DFT results

[r2SCAN on PBEsol geometries] Cu (Fm-3m), randomly placed Sb atoms on Cu sites, 12.0 per 100 lattice sites (remark: the lattice partly rebuilt itself on relaxing; a cell changed shape, which a film might not allow): approximate percentage of the projected density of states at E_F on Cu atoms = 89 %, approximate percentage of the projected density of states at E_F on Sb atoms = 11 %
[r2SCAN on PBEsol geometries] NiSi (#62), randomly distributed Rh_Ni substitutional defects, concentration 6% on the nickel sublattice, 3.1 per 100 sites overall: approximate percentage of the projected density of states at E_F on Ni atoms = 77 %, approximate percentage of the projected density of states at E_F on Si atoms = 19 %, approximate percentage of the projected density of states at E_F on Rh atoms = 5 %
[r2SCAN on PBEsol geometries] amorphous solid Ta36Ti54N10, formed by rapid cooling of the melt (remark: a learned potential made the glass): approximate fractional Ta character of the projected DOS at ε_F = 37 %, approximate fractional Ti character of the projected DOS at ε_F = 62 %, approximate fractional N character of the projected DOS at ε_F = 0.0 %
[r2SCAN on PBEsol geometries] Rh (Fm-3m), randomly placed Sn atoms on Rh sites, 5.8 per 100 lattice sites: approximate percentage of the projected density of states at E_F on Rh atoms = 99 %, approximate percentage of the projected density of states at E_F on Sn atoms = 1 %